First-principles data

When interstitial O at the asymmetric 35.4° grain boundary (1 -4 1)/(-11 -4 5) (Σ27) in bcc W (site ranked 80 of 88 from the most stable by a learned potential, 0.78 solute atoms per nm²) is calculated with DFT (r2SCAN) (remark: not checked against measurements; it moved off that site as it relaxed), the impurity segregation energy from the most stable site in the tungsten bulk (negative if the impurity is bound) is -0.90 eV.